{"formula": "zircon (ZrSiO4)", "case": "N-on-O substitution adjacent to an O monovacancy, q = +2, S = 1/2, approximate Cs symmetry", "xc": "r2SCAN on HSE06 geometries", "integrated spin density summed over all N sites [electrons]": 0.86, "integrated spin density summed over all O sites [electrons]": 0.16, "integrated spin density summed over all Si sites [electrons]": 0.01, "integrated spin density summed over all Zr sites [electrons]": -0.02}